Simulation summary

F on O's site in amorphous InGaZnO4 of low density (5.53 g/cm³), at an O site originally bonded to Ga at 1.87 Å, In at 2.11 Å, In at 2.24 Å, In at 2.42 Å by HSE (remark: a learned potential made the glass; not checked against measurements; one site in one model; includes a lasting rearrangement of the glass) -> reaction energy ΔE for V_O (charge 0) + ½F2 → filled site (charge +1) with EF at the conduction band minimum (negative if favourable) -4.32 eV, reaction energy ΔE for V_O (charge +2) + ½F2 → filled site (charge +1) with EF at the conduction band minimum (negative if favourable) -4.44 eV
amorphous SiO2 with a surface Si-CH3 density of 4.1 nm⁻², surface Si atom (bonded to 2 O and C, and to O of the adsorbate; 1.8 Å below the adsorbate-free surface's top heavy atom) beside reacted benzaldehyde (turned into C8H9O (with CH3 from the slab, on Si)), θ = 0.69 nm⁻² by PBEsol ΔSCF on r²SCAN+rVV10 geometries (remark: its lab check passed, but had no case like this; one small patch, and a learned potential made the glass; other products may be lower) -> Si 2p3/2 binding energy (referenced to the vacuum level of the adsorbate-free surface, calibrated to one measured line) 106.83 eV, Si 2p3/2 binding energy shift relative to the substrate peak -1.00 eV
N out-diffusion at the Mo(110) surface, 1.8 N/nm², most stable site at 2.15–4.3 Å depth → most stable site at depth ≤ 2.15 Å by RPBE on rescaled rev-vdW-DF2 geometries -> overall ΔE‡ (no ZPE correction) 1.06 eV
the reaction HI* + O* → OH* + I* on Rh(111) by rev-vdW-DF2 -> TS I···H distance (bond cleavage) 1.71 Å, r(H···O) of the newly forming bond in the transition structure 1.87 Å, imaginary frequency of the transition state (magnitude, rigid slab) 205 1/cm, net charge on the adsorbate at the saddle point (Bader partitioning) -0.53 e, ZPVE correction to the forward barrier height -0.03 eV
ZrCp(NMe2)3 adsorbed on Si(100)-(2×1), with one H on each dimer atom, adsorbed without dissociation, 0.85/nm² by r²SCAN+rVV10 -> deformation energy of the surface 0.01 eV, adsorbate strain energy (distortion/interaction analysis) 0.02 eV, ΔE_int of the deformed adsorbate and slab -0.68 eV, non-local dispersion part of the adsorption energy -0.54 eV
O atom occupying a grain-boundary interstice in hcp Ru, asymmetric 77° boundary, (9 -5 -4 -3)/(-3 8 -5 -7), 116 sites prescreened with a machine-learned potential, this one at rank 85 from the most stable, 1.09 solute atoms per square nanometre by LAK + Landauer transport (remark: the same calculation in r2SCAN missed its lab check on pure metals' clean boundaries; may depend on the cell's size) -> increase in resistance-area product over the clean boundary 0.127 fΩ m², specific resistance 0.839 fΩ m², R̄ (incident from (9 -5 -4 -3) grain) 55.5 %, R̄ (incident from (-3 8 -5 -7) grain) 58.9 %, area-normalized Landauer conductance 0.6818 ×10¹⁵ S/m²
monoclinic HfO2, S_O–H_i pair, charge -1, at a 3-fold site of O, C1 symmetry, atom: the defect's H, with 2 Hf and 2 O as neighbours by r²SCAN -> single-atom spring constant k_max along the stiffest direction with all other atoms clamped 9.51 eV/Å², self-force constant along the middle principal axis with the rest of the lattice frozen 5.27 eV/Å², minimum principal value of the onsite force-constant tensor Φii (all other atoms clamped) 3.03 eV/Å², harmonic zero-point energy difference (H minus D) 66 meV
bare (110) face of tungsten, reaction HfCp(NMe2)3 → C11H22HfN3* + H* (by C-H scission; HfCp(NMe2)3 = (cyclopentadienyl)tris(dimethylamido)hafnium) at a full inhibitor layer of ethanol (bound by EtOH → C2H5O* + ½ H2; 6.7 per nm²), less one molecule per cell,, slab cell with a surface area of 1.48 nm² by optB88-vdW//r²SCAN+rVV10 (remark: not checked against measurements; its electronic state is in doubt; the inhibitors move aside, over an unknown barrier; the reference layer relaxed to a lower form) -> activation barrier from the adsorbed state 2.52 eV